* amorphous In-Ga-Zn oxide (In:Ga:Zn = 2:2:1), O atom (bonded to 3 In at 2.02 to 2.15 Å), defect-free, quenched sample 8: HSE06 on r2SCAN geometries (remark: such values missed their lab check; a learned potential made the glass) ¹⁷O quadrupolar coupling constant C_Q 7.39 MHz
* gaseous PF5: PBE0-D3(BJ) closest P-F separation between the central atom and its ligands 1.542 Å, longest P-F bond length, centre to ligand 1.580 Å, IAO atomic charge at the P centre 2.50 e, QTAIM charge on the central P 3.97 e
* Mg1 O1, Br substituting for O (BrO), charge state +1: HSE isotropic on-site force constant of Br 18.1 eV/Å²
* H_i defect in amorphous In-Ga-Zn oxide, cation ratio In:Ga:Zn = 1:3:2, realization no. 4 of the 168-atom cell, electron chemical potential at the CBM, atomic reference ½H2: HISS (remark: a learned potential made the glass; the activation energy is too high, to judge by measurements; the highest saddle's energy is only estimated) formation plus migration energy for long-range diffusion, from the lowest-energy site, charge state +1 0.92 eV
* hydroxylated α-Al2O3(0001) surface with 15.3 bridging OH groups per nm², O atom (in C3H8AlO2; bonded to H and Al) of the adsorbed product of the step O-AlMe(OiPr)* + H2O → O-Al(OH)(OiPr)* + CH4 (earlier: AlMe2(OiPr) monomer binds at O-H and loses Me as CH4), coverage 0.73 × 10¹⁴ cm⁻²: PBEsol ΔSCF on r2SCAN+rVV10 geometries (remark: its lab check passed, but had no case like this; the product may have lower forms) binding energy Eb of the oxygen 1s level with respect to the vacuum level of the surface without adsorbates (calibrated to one measured line) 535.33 eV, binding energy offset of the oxygen 1s photoemission peak from the substrate's own peak 0.99 eV
* ferroelectric orthorhombic HfO2, pair made of C substituting for O and C substituting for O (CO–CO), lowest-energy structure taken separately for each charge: HSE (remark: not checked against measurements) V_rel (q = +2, EF = VBM) 8.9 Å^3, defect relaxation volume in charge state +2 at EF = E_CBM 11.7 Å^3, ∂E^f/∂ε_biax, (001) plane, tensile ε > 0, q = +2, EF = VBM -326 meV/%, ∂E_form/∂ε for [100] uniaxial loading with free lateral relaxation, tensile strain positive, charge +2, Fermi energy at the VBM -136 meV/%
* otherwise H-covered Si(001)-2×1, reaction F* + H* → HF(g) (recombinative desorption) at the two atoms of one dimer (Si-F and Si-H), 2.36 nm² cell: r2SCAN+rVV10 (remark: the saddle may be that of another motion) TS bond length of the new F-H bond 0.94 Å, TS bond length of the scissile Si-H bond 2.42 Å, TS bond length of the scissile Si-F bond 3.15 Å
* clean (110) facet of W, reaction WCl5 → WCl5* (between the inhibitors) at a full inhibitor layer of bis(dimethylamino)dimethylsilane (bound by SiMe2(NMe2)2 → SiC4H12N* + C2H6N*; 1.3 per nm²), A = 1.48 nm² per cell: optB88-vdW//r2SCAN+rVV10 (remark: not checked against measurements; the top may be a constrained point on the way into the layer) TS energy relative to separated reactants -1.03 eV
* 3C-SiC, Rh substituting for Si (RhSi), defect charge +1, concentration 1e20 cm⁻³, carrier-phonon scattering not included: PBEsol (partly with r2SCAN force constants) + T-matrix and Boltzmann transport (remark: the same calculation in r2SCAN missed its lab check on dopants that give free carriers; from a small supercell, whose images affect the defect strongly) mean phonon-defect scattering rate τ⁻¹ at 2 THz from the mass perturbation VM alone 0.68 ns⁻¹, mean phonon-defect scattering rate τ⁻¹ at 3 THz from the mass perturbation VM alone 5.3 ns⁻¹, mean phonon-defect scattering rate τ⁻¹ at 4 THz from the mass perturbation VM alone 36 ns⁻¹, mean phonon-defect scattering rate τ⁻¹ at 6 THz from the mass perturbation VM alone 280 ns⁻¹, mean phonon-defect scattering rate τ⁻¹ at 8 THz from the mass perturbation VM alone 79 ns⁻¹, mean phonon-defect scattering rate τ⁻¹ at 12 THz from the mass perturbation VM alone 59 ns⁻¹
* the gas-phase reaction [AlH2(SMe)]2 → 2 AlH2(SMe): r2SCAN-D4//PBE0-D3(BJ) (remark: not checked against measurements) dissociation enthalpy at 298 K 188.8 kJ mol⁻¹
* gaseous FeBr(CO)⁺, quintet, cation of: bromo(carbonyl)iron: ωB97X-D3(BJ) interatomic distance d(Fe-Br) 2.197 Å, interatomic distance d(Fe-C) 2.203 Å, Br–Fe–C angle 178 degrees
* one Ru atom on free-standing graphene with a divacancy whose 4 rim atoms are replaced by N and O in turn: r2SCAN+rVV10 (remark: this method missed its lab check) Eb at the lowest-energy site, relative to the free atom (positive = bound) 3.80 eV, formation energy at the most stable site, referenced to bulk Ru 2.87 eV, energy of the lowest-energy site referenced to the adatom on the pristine sheet -2.37 eV
* α-cristobalite SiO2(101) terminated by 4.9 non-geminal single silanol groups per nm², reaction Zr-O-H* + HfCl4 → Zr-O-HfCl3* + HCl (next cycle's ligand exchange; following O-H* + ZrCl4 → O-ZrCl3* + HCl and then O-ZrCl3* + H2O → O-ZrCl2(OH)* + HCl and then O-ZrCl2(OH)* + H2O → O-ZrCl(OH)2* + HCl and then O-ZrCl(OH)2* + H2O → O-Zr(OH)3* + HCl; the grafted Zr is bonded to one O and one OH of the surface), A = 1.63 nm² per surface cell: rev-vdW-DF2//r2SCAN+rVV10 (remark: r2SCAN+rVV10 missed its lab check on barriers; a lower path may exist) activation energy from the adsorbed state 1.12 eV, transition state energy with respect to the isolated reactants -0.63 eV, reverse activation energy from the adsorbed products 0.02 eV, overall activation energy, largest rise from any state to a later one, with desorption included 1.22 eV
* Ga1 In1 O4 Zn1 (space group #160), As substituting for Ga (AsGa), ordered model, q = 0, orientational average: HSE06 (partly with r2SCAN force constants) + T-matrix and Boltzmann transport (remark: the same calculation in r2SCAN missed its lab check; the real, disordered material conducts heat much less well) lattice thermal conductivity κL (300 K, 1e17 defects/cm³) 25.4 W/(m K), kL (300 K, defect conc. 1e18 cm⁻³) 25.1 W/(m K), κ_lat(300 K) at a defect concentration of 1×10¹⁹ cm⁻³ 23.4 W/(m K), lattice thermal conductivity at 300 K for a defect concentration of 1 × 10²⁰ cm⁻³ 17.3 W/(m K), κL at 300 K with 1 × 10²¹ defects/cm³ 8.89 W/(m K)
* uncovered (110) face of molybdenum, C atom (bonded to 3 H and N; 2.8 Å above the adsorbate-free surface's top heavy atom; one of 4 alike) of intact adsorbed Sn(NMe2)4, coverage 0.89 × 10¹⁴ cm⁻²: PBEsol ΔSCF on r2SCAN+rVV10 geometries (remark: not checked against measurements; at best metastable, as a reacted form is lower) C 1s binding energy shift with respect to C bound to 3 H and one N in gas-phase TDMASn after adding the work function of the adsorbate-free surface -0.98 eV
* hydrogenated amorphous silicon nitride (a-SiN:H, 20 at.% H, Si44N62H26 supercell), one Xe atom, at the bottleneck of one cell, in a ring of 7 Si and 7 N atoms, centered 1.38 Å from the nearest atom of the unperturbed glass, shortest contact Xe–H 2.28 Å: r2SCAN on r2SCAN+rVV10 geometries (remark: not checked against measurements; the glass is a bond-switching model; bonds of the glass change) energy barrier for permeation from the gas phase to the highest saddle point on the most favourable path through the glass 6.82 eV